First-principles data

Compound	System	Method	Remark	Energy to release F to an interstitial site 5.2 Å into amorphous La₂O₃, Fermi level at mid-gap of amorphous La₂O₃ [eV]
O vacancy with added F near the amorphous La₂O₃/amorphous SiO₂ interface	depth in a-La₂O₃ = 1.8 Å, relative to interface 1	HSE	one site in one model; the defect moves or rebonds away from this site; a lower structure may be missing; includes a wider rearrangement of the stack; not checked against measurements	0.16